At the MACE-MPA-0 (machine-learned potential) level, C$_{8}$Lu [P6/mmm] shows a shear modulus (Hill average) of 101.4 GPa, a Young's modulus (Hill average) of 266.8 GPa, an elastic constant C11 of 743.9 GPa, an elastic constant C12 of 131.9 GPa, an elastic constant C13 of 76.53 GPa and an elastic constant C33 of 309.3 GPa.

According to SevenNet-0+D3(BJ) (machine-learned potential), BrGaSe [P2$_{1}$/m] (remark: doubtful: it relaxed to a cell whose proportions differ from the given one's by over 8%) has a shear modulus (Hill average) of 8.24 GPa, a Young's modulus (Hill average) of 20.86 GPa and a Poisson's ratio (Hill average) of 0.266.

At the MACE-MPA-0 (machine-learned potential) level, BaLu$_{2}$Se$_{3}$ [P-3m1] shows a shear modulus (Hill average) of 31.86 GPa, a Young's modulus (Hill average) of 81.57 GPa, an elastic constant C11 of 101.2 GPa, an elastic constant C12 of 36.09 GPa, an elastic constant C13 of 48.18 GPa and an elastic constant C33 of 89.73 GPa.

According to SevenNet-0 (machine-learned potential), Cd5MgS4Se2 [Pmm2] has a shear modulus (Hill average) of 11.76 GPa, a Young's modulus (Hill average) of 32.53 GPa, a Poisson's ratio (Hill average) of 0.383, a longitudinal speed of sound in a polycrystal of 3.713 km/s, a transverse speed of sound in a polycrystal of 1.619 km/s and an elastic Debye temperature of 181.7 K.

At the GFN1-xTB (tight binding) level, Pb6CdSTe6 [R3m] shows a shear modulus (Hill average) of 26.81 GPa, a Young's modulus (Hill average) of 71.12 GPa, an elastic constant C11 of 116.6 GPa, an elastic constant C12 of 41.52 GPa, an elastic constant C13 of 58.36 GPa and an elastic constant C33 of 73.70 GPa.

At the SevenNet-l3i5 (machine-learned potential) level, GePt$_{2}$SiTi$_{2}$ [P-4m2] shows a shear modulus (Hill average) of 39.71 GPa, a Young's modulus (Hill average) of 109.5 GPa, an elastic constant C11 of 209.6 GPa, an elastic constant C12 of 111.2 GPa, an elastic constant C13 of 130.2 GPa and an elastic constant C33 of 184.1 GPa.

At the Stillinger-Weber (force field) level, CdSTe$_{3}$Zn$_{3}$ [Cm] shows a shear modulus (Hill average) of 26.33 GPa, a Young's modulus (Hill average) of 69.54 GPa, a highest zone-centre vibration of the computed cell of 412.3 cm⁻¹, an energy of mixing from Zn4STe3 and Cd4STe3 in the I-42m structure of 7.176 meV/atom, a Poisson's ratio (Hill average) of 0.321 and a longitudinal speed of sound in a polycrystal of 4.260 km/s.

According to MACE-MPA-0 (machine-learned potential), YWO4 [Cmmm] has a shear modulus (Hill average) of 68.89 GPa, a Young's modulus (Hill average) of 182.0 GPa, a Poisson's ratio (Hill average) of 0.321, a longitudinal speed of sound in a polycrystal of 6.179 km/s, a transverse speed of sound in a polycrystal of 3.175 km/s and an elastic Debye temperature of 443.1 K.

At the PET-OMAD-S (machine-learned potential) level, BaBi$_{2}$O$_{6}$ [P-31m] shows a shear modulus (Hill average) of 25.85 GPa, a Young's modulus (Hill average) of 69.04 GPa, an elastic constant C11 of 144.5 GPa, an elastic constant C12 of 81.02 GPa, an elastic constant C13 of 42.35 GPa and an elastic constant C33 of 71.27 GPa.

According to SevenNet-0 (machine-learned potential), CsIO$_{6}$Sn [P312] has a shear modulus (Hill average) of 16.64 GPa, a Young's modulus (Hill average) of 42.92 GPa, an elastic constant C11 of 115.7 GPa, an elastic constant C12 of 57.69 GPa, an elastic constant C13 of 10.28 GPa and an elastic constant C33 of 24.29 GPa.

At the SevenNet-0 (machine-learned potential) level, AlCV$_{2}$ [R-3m] shows a shear modulus (Hill average) of 51.28 GPa, a Young's modulus (Hill average) of 139.9 GPa, an elastic constant C11 of 236.2 GPa, an elastic constant C12 of 125.5 GPa, an elastic constant C13 of 134.8 GPa and an elastic constant C33 of 289.3 GPa. As measured, AlCV2 (211 MAX phase, P63/mmc) has a Young's modulus of 283 GPa. As measured, AlCV2 (P63/mmc) has a shear modulus of 116 GPa.

According to PET-OMat-S (machine-learned potential), MnMo$_{3}$ [Cmmm] has a shear modulus (Hill average) of 96.93 GPa, a Young's modulus (Hill average) of 250.2 GPa, a Poisson's ratio (Hill average) of 0.291, a longitudinal speed of sound in a polycrystal of 5.822 km/s, a transverse speed of sound in a polycrystal of 3.162 km/s and an elastic Debye temperature of 428.9 K.

According to EAM (force field), Al$_{3}$NiTa$_{2}$ [R-3m] (remark: doubtful: it relaxed to a cell whose proportions differ from the given one's by over 8%) has a shear modulus (Hill average) of 36.17 GPa, a Young's modulus (Hill average) of 98.85 GPa, an elastic constant C11 of 167.7 GPa, an elastic constant C12 of 96.98 GPa, an elastic constant C13 of 97.31 GPa and an elastic constant C33 of 194.0 GPa.

At the PET-MAD-S 1.6 (machine-learned potential) level, Mo$_{8}$W [I4/mmm] shows a shear modulus (Hill average) of 102.6 GPa, a Young's modulus (Hill average) of 259.0 GPa, an elastic constant C11 of 320.7 GPa, an elastic constant C12 of 111.9 GPa, an elastic constant C13 of 111.2 GPa and an elastic constant C33 of 320.5 GPa.

At the PET-OMat-S (machine-learned potential) level, InN$_{6}$Sc$_{4}$Y [C2/m] shows a shear modulus (Hill average) of 118.7 GPa, a Young's modulus (Hill average) of 291.4 GPa, a Poisson's ratio (Hill average) of 0.228, a longitudinal speed of sound in a polycrystal of 8.007 km/s, a transverse speed of sound in a polycrystal of 4.756 km/s and an elastic Debye temperature of 678.7 K.

At the PET-OMAD-S (machine-learned potential) level, GaGe$_{2}$Zr [I4/mmm] shows a shear modulus (Hill average) of 41.20 GPa, a Young's modulus (Hill average) of 109.3 GPa, an elastic constant C11 of 159.8 GPa, an elastic constant C12 of 107.1 GPa, an elastic constant C13 of 59.86 GPa and an elastic constant C33 of 170.9 GPa.